Calculated properties

formula, symmetry, case, functional, largest local d moment surviving at long times in the paramagnet [μB], max. d-shell μ_inst [μB]
FePd7 intermetallic, Fm-3m, biaxially strained by +1.5% in the (110) plane, PBEsol+DMFT, 3.144, 3.233